Simulation summary

crystal	system	method	mean atomic volume [A^3/atom]
pyrite-type GeN2	under uniaxial strain of -3% in the [111] direction	PET-MAD-S 1.6 (machine-learned potential)	8.4